First-principles data

Calculations on a single Mn adatom on the Ru(0001) surface with GGA-PBEsol (remark: the same calculation in r2SCAN+rVV10 missed its lab check on metal adatoms) yield an adsorption energy from the free atom (negative if bound) of -3.986 eV. With r2SCAN+rVV10, we obtain for a single W adatom on W(110) under 3% of biaxial compression (remark: this method missed its lab check on metal adatoms) an adsorption energy from the free atom (negative if bound) of -6.745 eV. With GGA-PBEsol, we obtain for a single Mo adatom on Mo(110) with Ti in a quarter of its top layer (remark: the same calculation in r2SCAN+rVV10 missed its lab check on metal adatoms; the added element's arrangement is assumed) an adsorption energy from the free atom (negative if bound) of -5.873 eV. With GGA-PBEsol, we obtain for an isolated Cu adatom on Cu(111) with 0.25 ML of In substituted into the surface layer (remark: the same calculation in r2SCAN+rVV10 missed its lab check on metal adatoms; the added element's arrangement is assumed) an adsorption energy from the free atom (negative if bound) of -3.287 eV. With r2SCAN+rVV10, we obtain for a single Cu adatom on Co(0001) with Ag in a quarter of its top layer (remark: this method missed its lab check on metal adatoms; the added element's arrangement is assumed) an adsorption energy from the free atom (negative if bound) of -3.732 eV. With GGA-PBEsol, we obtain for a single Mo adatom on Ta(110) with Sb in a quarter of its top layer (remark: the same calculation in r2SCAN+rVV10 missed its lab check on metal adatoms; the adatom is metastable, as it's lower once it enters or rearranges the surface; the adatom is partly embedded, or the surface buckles under it; the added element's arrangement is assumed) an adsorption energy from the free atom (negative if bound) of -5.353 eV.